CAM-B3LYP run on trigonal CdPbSe2 (P3m1), under an applied pressure of 2 GPa finished: theoretical band gap = 3.73 eV
N12-SX run on In2Ga2SSe3 (Pm), -1.2% biaxial strain in the (001) plane finished: theoretical smallest direct gap = 1.927 eV
rVV10 run on monoclinic Sn2VS4Se2 (C2/m) finished: net magnetic moment = 0.11 μB per atom
DFT-r2SCAN run on monoclinic MoNb10 (C2/m), under an applied pressure of 6 GPa finished: lattice constant a = 13.36 Å, lattice constant b = 4.637 Å, lattice constant c = 7.029 Å, density = 8.990 g/cm³, mean distance to the nearest neighbour = 2.763 Å, shortest distance from Mo to its first shell of neighbours = 2.742 Å
DFT (LDA) run on orthorhombic ZnMg3SeS2Te (Pmm2), Pmm2 ordering, 57% unlike pairs finished: theoretical band gap = 1.21 eV
GFN1-xTB (tight binding) run on orthorhombic ScB4N5 (Imm2) (remark: doubtful: it relaxed to a cell whose proportions differ from the given one's by over 8%) finished: hole mass (harmonic mean over directions) = 5.170 m_e
HSE12s run on triclinic C10H24Cu2N4O8 (P-1), under an applied pressure of 8 GPa (remark: not the ground state) finished: largest spin moment on one atom = 0.786 μB
LAK run on tetragonal Ta2Ti2N3 (I4/mmm) finished: theoretical band gap = 0.00 eV
DFT-PBEsol run on tetragonal MoW3O12 (I4mm), under an applied pressure of 9 GPa finished: theoretical band gap = 0.36 eV
DFT-HSE06 run on monoclinic CoPSe (P21/c), +2.4% equibiaxial strain in (100), other strain components zero finished: mean in-plane stress, positive in tension = 7.978 GPa
rSCAN run on PtS (P42/mmc) (remark: doubtful) finished: hole mass (harmonic mean over directions) = 0.442 m_e
DFT-HSE06 run on monoclinic HfBaAsPO8 (Cm) finished: shortest distance from P to its first shell of neighbours = 1.504 Å, longest distance from P to its first shell of neighbours = 1.549 Å
r2SCAN+D3(BJ) run on SrIn2O4 (R-3m), on the lattice of SrBi2O4 (remark: doubtful: a control may not isolate what it is meant to, or may not be quite as described) finished: bulk modulus = 34 GPa
PET-OMat-S (machine-learned potential) run on monoclinic Ru2Cr (C2/m) finished: shear modulus (Hill average) = 122.9 GPa, Young's modulus (Hill average) = 318.8 GPa, Poisson's ratio (Hill average) = 0.297, longitudinal speed of sound in a polycrystal = 6.305 km/s, transverse speed of sound in a polycrystal = 3.390 km/s, elastic Debye temperature = 477.4 K
r2SCAN+D3(BJ) run on monoclinic C6H18SSi2 (C2/c), under an applied pressure of 8 GPa (remark: doubtful) finished: hole mass (harmonic mean over directions) = 2.634 m_e
optB88-vdW run on Al2CO (R-3m) finished: theoretical smallest direct gap = 0.832 eV
DFT-PBEsol run on orthorhombic RhNiFe2Ge8 (Immm) finished: volume = 17.2 Å³ per atom
DFT-r2SCAN run on orthorhombic Ni4Ti3Ge2Si2 (Immm), ε_biax = -2% in the (001) plane finished: density of states within about 0.4 eV of the Fermi level = 0.509 states/eV per atom, energy relative to the unstrained cell = 13.12 meV/atom, mean in-plane stress, positive in tension = -7.946 GPa
rev-vdW-DF2 run on orthorhombic OF2 (Pnma) finished: formation energy = -0.06 eV per atom
DFT-r2SCAN run on orthorhombic Co2Ru3Ni (Amm2), ε_biax = +1.5% in the (100) plane finished: lattice constant a = 4.106 Å, lattice constant b = 2.669 Å, lattice constant c = 13.70 Å, density = 10.61 g/cm³, mean distance to the nearest neighbour = 2.551 Å, shortest distance from Ru to its first shell of neighbours = 2.547 Å
DFT-PBEsol run on tetragonal FeZrSi (P4/nmm), lattice parameters set to LuFeSi values finished: elastic constant C33 = 185.7 GPa, elastic constant C44 = 58.20 GPa, Poisson's ratio (Hill average) = 0.217, longitudinal speed of sound in a polycrystal = 5.845 km/s, transverse speed of sound in a polycrystal = 3.514 km/s, elastic Debye temperature = 457.7 K
DFT-r2SCAN run on rhombohedral Cd4MgS3Te2 (R3m) finished: formation energy = -0.76 eV per atom
DFT-r2SCAN run on monoclinic Al5Cu2Ag2Ni (Cm) finished: density = 5.970 g/cm³, mean distance to the nearest neighbour = 2.487 Å, lattice constant a = 12.40 Å, lattice constant b = 4.123 Å, lattice constant c = 7.045 Å, β of the conventional cell = 124.0 °
MACE-MPA-0 (machine-learned potential) run on monoclinic HgPbSe2 (C2/m) finished: formation energy = -0.30 eV per atom